Simulation summary

According to r2SCAN, tetragonal DyAu₂Si₂ (I4/mmm, No. 139) has an interband imaginary permittivity ε″ at 0.5 eV of 5.5, an interband imaginary permittivity ε″ at 0.75 eV of 26, an interband imaginary permittivity ε″ at 1 eV of 28, an interband imaginary permittivity ε″ at 1.25 eV of 27, an interband imaginary permittivity ε″ at 1.5 eV of 22 and an interband imaginary permittivity ε″ at 2 eV of 16.
According to r2SCAN+rVV10, BaMg2As2 (Pnma) has a calculated band gap of 1.4 eV.
According to HSE06, CsAuSe$_2$ (P4/mbm) has a calculated E$_g$^dir of 2.10 eV, a calculated band-gap energy (incl. SOC) of 1.71 eV and a calculated minimum direct band gap with spin-orbit coupling of 2.07 eV.
At the r2SCAN+rVV10 level, La$_7$GeBi$_2$N$_2$ (I4/mmm) shows an average interband ε₂ between 800 and 2500 nm of 18.
At the r2SCAN level, Sc$_2$NiGa (Fm-3m) shows a NN Sc–Ga separation of 2.82 Å and a NN Sc–Ni separation of 2.82 Å.
At the r2SCAN level, Rh2AuGa (P4/mmm) shows a λ$_{dip}$ (reflectance) of 630 nm and a reflectance at the dip of 55 %.
At the r2SCAN+rVV10 level, PuP2O6F2 (C2/m) shows a calculated band gap of 1.2 eV.
At the r2SCAN level, SrPd6Al12 (R-3m) shows a CIELAB lightness L* of 82, an a* value of -2, a b* of 0.00 and a CIELAB chroma C* of 2.